Computed values

Task: estimate the RPBE result for a single Cu adatom at an Al-substituted B-type step of Cu(111), with every second edge atom replaced by Al (remark: the same calculation in r2SCAN+rVV10 missed its lab check on barriers; the added element's arrangement is assumed).
Answer: hopping barrier on the upper terrace 0.066 eV, hopping barrier along the step's foot 0.331 eV, barrier for descending the step by a hop, from its upper edge 0.317 eV, Ehrlich-Schwoebel barrier by a hop (descent saddle less terrace saddle) 0.187 eV, barrier for descending the step by exchange, from its upper edge 0.144 eV and Ehrlich-Schwoebel barrier by exchange (descent saddle less terrace saddle) 0.014 eV

Task: estimate the RPBE result for an isolated Mo adatom at the A-type step (square microfacet) of Rh(111) (remark: the same calculation in r2SCAN+rVV10 missed its lab check on barriers; the adatom is metastable, as it's lower once it enters or rearranges the surface).
Answer: hopping barrier on the upper terrace 0.420 eV, hopping barrier along the step's foot 0.797 eV, barrier for descending the step by a hop, from its upper edge 1.069 eV, Ehrlich-Schwoebel barrier by a hop (descent saddle less terrace saddle) 0.786 eV, barrier for descending the step by exchange, from its upper edge 0.235 eV and Ehrlich-Schwoebel barrier by exchange (descent saddle less terrace saddle) -0.048 eV

Task: estimate the PBEsol result for a single Ir adatom at an Ru-substituted B-type step of Ir(111), with every second edge atom replaced by Ru (remark: the same calculation in r2SCAN+rVV10 missed its lab check on barriers; the added element's arrangement is assumed).
Answer: hopping barrier on the upper terrace 0.432 eV, hopping barrier along the step's foot 0.953 eV, barrier for descending the step by a hop, from its upper edge 0.379 eV, Ehrlich-Schwoebel barrier by a hop (descent saddle less terrace saddle) -0.336 eV, barrier for descending the step by exchange, from its upper edge 0.543 eV and Ehrlich-Schwoebel barrier by exchange (descent saddle less terrace saddle) -0.172 eV

Q: What does r²SCAN+rVV10 give for a single Al adatom at a close-packed step on vicinal Mo(110) (remark: this method missed its lab check on barriers; the slab's magnetism may be an artefact)?
A: The hopping barrier on the upper terrace is 0.517 eV, the hopping barrier along the step's foot is 0.504 eV, the barrier for descending the step by a hop, from its upper edge is 1.016 eV, the Ehrlich-Schwoebel barrier by a hop (descent saddle less terrace saddle) is 0.697 eV, the barrier for descending the step by exchange, from its upper edge is 1.088 eV and the Ehrlich-Schwoebel barrier by exchange (descent saddle less terrace saddle) is 0.770 eV.

Q: What does PBEsol give for a single Cu adatom at a close-packed step on vicinal W(110) (remark: the same calculation in r2SCAN+rVV10 missed its lab check on barriers)?
A: The hopping barrier on the upper terrace is 0.312 eV, the hopping barrier along the step's foot is 0.384 eV, the barrier for descending the step by a hop, from its upper edge is 0.515 eV and the Ehrlich-Schwoebel barrier by a hop (descent saddle less terrace saddle) is 0.303 eV.

Q: What does r²SCAN+rVV10 give for a single Ru adatom at a B step (with a triangular microfacet), with Ag in every third site of its edge, of Ru(0001) (remark: this method missed its lab check on barriers; the adatom is metastable, as it's lower once it enters or rearranges the surface; the program warned about an electronic state; functionals disagree on its spin; the slab's magnetism may be an artefact; the added element's arrangement is assumed)?
A: The hopping barrier on the upper terrace is 0.604 eV, the hopping barrier along the step's foot is 1.003 eV, the barrier for descending the step by a hop, from its upper edge is 0.970 eV, the Ehrlich-Schwoebel barrier by a hop (descent saddle less terrace saddle) is 0.489 eV, the barrier for descending the step by exchange, from its upper edge is 0.613 eV and the Ehrlich-Schwoebel barrier by exchange (descent saddle less terrace saddle) is 0.133 eV.

Q: What does RPBE give for an isolated Ta adatom at the A-type step (square microfacet) of Co(0001) (remark: the same calculation in r2SCAN+rVV10 missed its lab check on barriers)?
A: The hopping barrier on the upper terrace is 0.253 eV, the hopping barrier along the step's foot is 0.425 eV, the barrier for descending the step by a hop, from its upper edge is 1.056 eV, the Ehrlich-Schwoebel barrier by a hop (descent saddle less terrace saddle) is 1.131 eV, the barrier for descending the step by exchange, from its upper edge is 0.153 eV and the Ehrlich-Schwoebel barrier by exchange (descent saddle less terrace saddle) is 0.228 eV.

Q: What does r²SCAN+rVV10 give for Pt/Pt(111), single adatom at an A-type step (remark: this method missed its lab check on barriers; the slab's magnetism may be an artefact)?
A: The hopping barrier on the upper terrace is 0.319 eV, the hopping barrier along the step's foot is 0.870 eV, the barrier for descending the step by a hop, from its upper edge is 0.495 eV, the Ehrlich-Schwoebel barrier by a hop (descent saddle less terrace saddle) is -0.083 eV, the barrier for descending the step by exchange, from its upper edge is 0.381 eV and the Ehrlich-Schwoebel barrier by exchange (descent saddle less terrace saddle) is -0.197 eV.

Q: What does PBEsol give for Pd/Pd(111), single adatom at an A-type step (remark: the same calculation in r2SCAN+rVV10 missed its lab check on barriers)?
A: The hopping barrier on the upper terrace is 0.130 eV, the hopping barrier along the step's foot is 0.520 eV, the barrier for descending the step by a hop, from its upper edge is 0.670 eV, the Ehrlich-Schwoebel barrier by a hop (descent saddle less terrace saddle) is 0.495 eV, the barrier for descending the step by exchange, from its upper edge is 0.467 eV and the Ehrlich-Schwoebel barrier by exchange (descent saddle less terrace saddle) is 0.291 eV.

Q: What does PBEsol give for an Al monomer at a B step, the kind with triangular microfacets, on Al(111) (remark: the same calculation in r2SCAN+rVV10 missed its lab check on barriers)?
A: The hopping barrier on the upper terrace is 0.081 eV, the hopping barrier along the step's foot is 0.407 eV, the barrier for descending the step by a hop, from its upper edge is 0.166 eV, the Ehrlich-Schwoebel barrier by a hop (descent saddle less terrace saddle) is 0.192 eV, the barrier for descending the step by exchange, from its upper edge is 0.004 eV and the Ehrlich-Schwoebel barrier by exchange (descent saddle less terrace saddle) is 0.030 eV.